Calculated properties

B1 quicklime, -1.6% biaxial strain in the (111) plane | DFT-r2SCAN | lowest zone-center optical phonon frequency (negative if imaginary) 298.9 cm-1 | average electronic part of the relative permittivity 3.536 | isotropically averaged refractive index n(λ → ∞) 1.880 | birefringence (ne − no) 0.012 [observed: unstrained CaO (cubic, Fm-3m): refractive index = 1.838 (at 589 nm, 298 K); unstrained CaO (rocksalt, Fm-3m): electronic permittivity = 3.33]
hexagonal zinc telluride [P6_3mc, no. 186], +3% biaxial strain in the (11-20) plane | MACE-MPA-0 (machine-learned potential) | lowest zone-center optical phonon frequency (negative if imaginary) 44.44 cm-1
PtAg2Cu3 [P2/m, no. 10], on the lattice of NiAg2Cu3 | DFT-PBEsol | lowest zone-center optical phonon frequency (negative if imaginary) 72.02 cm-1
Al5N2P3 [R3m, no. 160] | DFT-r2SCAN | lowest zone-center optical phonon frequency (negative if imaginary) 77.97 cm-1 | average lattice thermal conductivity at 300 K 9.686 W/m·K | κL perpendicular to c at 300 K 9.843 W/m·K | orientation-averaged phonon thermal conductivity at 300 K for isotopically pure material 9.686 W/m·K
Pd2AuIn2 [P3m1, no. 156] | DFT-PBEsol | lowest zone-center optical phonon frequency (negative if imaginary) 69.96 cm-1 | ρph(300 K) in the ab plane 8.666 μΩ cm | ρc (phonon-limited, 300 K) 20.72 μΩ cm | electron-phonon coupling strength λ 0.390 | mean free path le of conduction electrons at 300 K 10.73 nm
Li6PO5I [F-43m, no. 216] | DFT-r2SCAN | lowest zone-center optical phonon frequency (negative if imaginary) 126.9 cm-1 | average electronic part of the relative permittivity 2.951 | isotropically averaged refractive index n(λ → ∞) 1.718 | birefringence (ne − no) 0.000
AgMgSn [I4mm, no. 107] | PET-MAD-S 1.6 (machine-learned potential) | lowest zone-center optical phonon frequency (negative if imaginary) 56.61 cm-1
MnZn2CoSe4 [P-42m, no. 111], +1.5% uniaxial strain along [001], other dimensions held | DFT-r2SCAN | lowest zone-center optical phonon frequency (negative if imaginary) 65.16 cm-1
W5Al [P4/mmm, no. 123] | PET-OMat-S (machine-learned potential) | lowest zone-center optical phonon frequency (negative if imaginary) 83.92 cm-1
ScZr2PdCu2Al3 [Amm2, no. 38] | DFT-PBEsol | lowest zone-center optical phonon frequency (negative if imaginary) 127.6 cm-1 | electron-phonon coupling strength λ 0.388 | mean free path le of conduction electrons at 300 K 3.759 nm
Zn2ZrO4 [Imma, no. 74] | rigid-ion Morse (force field) | lowest zone-center optical phonon frequency (negative if imaginary) 100.3 cm-1
Mg2AlGa3O8 [R-3m, no. 166], +1.5% shear strain between [11-20] and [1-100] | DFT-r2SCAN | lowest zone-center optical phonon frequency (negative if imaginary) 138.6 cm-1 | average electronic part of the relative permittivity 3.300 | isotropically averaged refractive index n(λ → ∞) 1.817
PbSi4C5 [R3m, no. 160] | DFT-r2SCAN | lowest zone-center optical phonon frequency (negative if imaginary) 79.86 cm-1 | average lattice thermal conductivity at 300 K 111.6 W/m·K | κL perpendicular to c at 300 K 154.8 W/m·K | orientation-averaged phonon thermal conductivity at 300 K for isotopically pure material 119.9 W/m·K
Lu2O2Te [P-3m1, no. 164], +1% biaxial strain in the (10-10) plane, other dimensions held | DFT-PBEsol | lowest zone-center optical phonon frequency (negative if imaginary) 95.62 cm-1
Zr2VMo2 [R-3m], on the lattice of Ti2VMo2 | PET-MAD-S 1.6 (machine-learned potential) | lowest zone-center optical phonon frequency (negative if imaginary) 157.2 cm-1
FeB-type hafnium monosilicide | DFT-HSE06 | lowest zone-center optical phonon frequency (negative if imaginary) 110.7 cm-1
Mg2YPd3 [P4/mmm] | PET-MAD-S 1.6 (machine-learned potential) | lowest zone-center optical phonon frequency (negative if imaginary) 73.88 cm-1
SnPAsO6 [P312, no. 149] | SOGGA | lowest zone-center optical phonon frequency (negative if imaginary) 68.99 cm-1
Cs4RbCuO2Te [P4/mmm], +3.38% shear strain between [110] and [001] | DFT-HSE06 | lowest zone-center optical phonon frequency (negative if imaginary) 29.72 cm-1
NaH2I [Pmmn] | MACE-MPA-0 (machine-learned potential) | lowest zone-center optical phonon frequency (negative if imaginary) -265.2 cm-1
BeCdZn2S4 [R3m, no. 160], +3% biaxial strain in the (0001) plane | DFT-r2SCAN | lowest zone-center optical phonon frequency (negative if imaginary) 44.16 cm-1 | average electronic part of the relative permittivity 5.326 | isotropically averaged refractive index n(λ → ∞) 2.308 | birefringence (ne − no) -0.001
Sc2Zr2FeRuCo2 [I4mm, no. 107], +2.4% biaxial strain in the (001) plane | DFT-HSE06 | lowest zone-center optical phonon frequency (negative if imaginary) 120.3 cm-1
rutile-type ruthenium(IV) oxide | HSE12s | lowest zone-center optical phonon frequency (negative if imaginary) 208.2 cm-1
YCoBN [P4/nmm, no. 129] | DFT-HSE06 | lowest zone-center optical phonon frequency (negative if imaginary) 142.8 cm-1
Cd3Zn3S2Se4 [Cm] | DFT-PBEsol | lowest zone-center optical phonon frequency (negative if imaginary) 39.25 cm-1
LaInSi [P6_3/mmc, no. 194] | DFT-HSE06 | lowest zone-center optical phonon frequency (negative if imaginary) -83.14 cm-1
Nb4N5 [I4/m, no. 87], +1.6% biaxial strain in the (001) plane | PET-MAD-S 1.6 (machine-learned potential) | lowest zone-center optical phonon frequency (negative if imaginary) 102.2 cm-1
half-Heusler TiPtGe, at 12 GPa | DFT-r2SCAN | lowest zone-center optical phonon frequency (negative if imaginary) 221.7 cm-1 | average lattice thermal conductivity at 300 K 40.39 W/m·K | orientation-averaged phonon thermal conductivity at 300 K for isotopically pure material 41.72 W/m·K
Zr2CN4 [P-3m1, no. 164] | PET-MAD-S 1.6 (machine-learned potential) | lowest zone-center optical phonon frequency (negative if imaginary) 153.4 cm-1
Ta5Fe [P4/mmm, no. 123], -2.4% biaxial strain in the (100) plane | DFT-PBEsol | lowest zone-center optical phonon frequency (negative if imaginary) 57.19 cm-1
As4Se3Te3 [Cm, no. 8], -3% biaxial strain in the (100) plane, other dimensions held | PET-OMAD-S+D3(BJ) (machine-learned potential) | lowest zone-center optical phonon frequency (negative if imaginary) 48.46 cm-1
Cu2ZnZrSe4 [I-42m], +3% shear strain between [001] and [100] | DFT-r2SCAN | lowest zone-center optical phonon frequency (negative if imaginary) 52.05 cm-1